Simulation summary

## SnTiO2S2 in Cmmm, #65
MACE-MPA-0 (machine-learned potential) results
cell volume per atom: 16.0 Å³ per atom

## LaFeTe3 in Pm-3m, #221
r²SCAN+rVV10 results
cell volume per atom: 28.6 Å³ per atom

## Cd6Se5Te in P3m1, #156
r²SCAN results
cell volume per atom: 29.9 Å³ per atom

## Sr4RhTaO8 in C2/m, #12
SevenNet-0 (machine-learned potential) results
cell volume per atom: 14.7 Å³ per atom